Task: estimate the LDA result for MoWCoNi intermetallic in P4/mmm (2/2 superlattice) (remark: doubtful).
Answer: cell volume per atom 12.4 A^3/atom

Q: What does PET-MAD-S 1.6 (machine-learned potential) give for HfAuIn intermetallic in F-43m?
A: The cell volume per atom is 22.1 A^3/atom.

Task: estimate the PET-OMat-S (machine-learned potential) result for Rh5Pb intermetallic in Cmmm.
Answer: cell volume per atom 15.5 A^3/atom

Q: What does r2SCAN give for Zr6PtPd intermetallic in Pm-3?
A: The cell volume per atom is 20.3 A^3/atom.